First-principles data

Pd12La2Si7 [No. 147] by DFT-r2SCAN -> Drude plasma frequency 2.46 eV, rms electron group velocity at EF 3.29 ×10⁵ m/s, ρ0 × λ 28.6 ×10⁻¹⁶ Ω m², ωp,min 2.22 eV, plasma frequency along the direction where it is highest 2.88 eV, best-axis ρλ 22.1 ×10⁻¹⁶ Ω m²
SnPu3Rb3Te8 [No. 166] by r2SCAN+rVV10 -> Drude plasma frequency 1.09 eV, rms electron group velocity at EF 1.45 ×10⁵ m/s, ρ0 × λ 138 ×10⁻¹⁶ Ω m², ωp,min 0.20 eV, plasma frequency along the direction where it is highest 1.33 eV, best-axis ρλ 93.7 ×10⁻¹⁶ Ω m²
Sn2RhNi [No. 58] by DFT-r2SCAN -> Drude plasma frequency 5.72 eV, rms electron group velocity at EF 7.22 ×10⁵ m/s, ρ0 × λ 11.3 ×10⁻¹⁶ Ω m², ωp,min 4.12 eV, plasma frequency along the direction where it is highest 6.50 eV, best-axis ρλ 9.03 ×10⁻¹⁶ Ω m²
Ni2Zr6N [No. 12] by DFT-r2SCAN -> Drude plasma frequency 2.83 eV, rms electron group velocity at EF 2.76 ×10⁵ m/s, ρ0 × λ 18.1 ×10⁻¹⁶ Ω m², ωp,min 2.08 eV, plasma frequency along the direction where it is highest 3.47 eV, best-axis ρλ 12.8 ×10⁻¹⁶ Ω m²
FeAg2F6 [No. 136] by r2SCAN+U -> Drude plasma frequency 1.23 eV, rms electron group velocity at EF 1.34 ×10⁵ m/s, ρ0 × λ 46.9 ×10⁻¹⁶ Ω m², ωp,min 0.55 eV, plasma frequency along the direction where it is highest 1.46 eV, best-axis ρλ 33.5 ×10⁻¹⁶ Ω m²
IrSrP [No. 198] by DFT-r2SCAN -> Drude plasma frequency 2.59 eV, rms electron group velocity at EF 5.12 ×10⁵ m/s, ρ0 × λ 37.8 ×10⁻¹⁶ Ω m²
AgFeSc2C [No. 123] by DFT-r2SCAN -> Drude plasma frequency 3.05 eV, rms electron group velocity at EF 4.15 ×10⁵ m/s, ρ0 × λ 23.3 ×10⁻¹⁶ Ω m², ωp,min 2.91 eV, plasma frequency along the direction where it is highest 3.32 eV, best-axis ρλ 20.6 ×10⁻¹⁶ Ω m²
TiTa2Nb [Fm-3m] by DFT-r2SCAN -> Drude plasma frequency 7.02 eV, rms electron group velocity at EF 4.90 ×10⁵ m/s, ρ0 × λ 5.22 ×10⁻¹⁶ Ω m², current spin polarization 15 %